crystal	space group	method	density of states at the Fermi level [per eV per atom]
Y<sub>3</sub>InO	P6<sub>3</sub>/mmc, #194	r2SCAN	0.49